Calculated properties

r²SCAN run on tetragonal La₂CoIrN (space group P4/mmm) finished: unscreened plasma energy of free electrons = 3.02 eV, least unscreened plasma energy over polarisations = 2.04 eV, lowest plasmon = 11.09 eV, sunlight absorbed by an opaque piece = 45 %, daylight through a 10 nm film = 22 %, width of hyperbolic range = 0.00 eV
r²SCAN run on tetragonal Y₂Pd₂O₅ (space group P4₂/m) finished: volume = 12.4 Å³/atom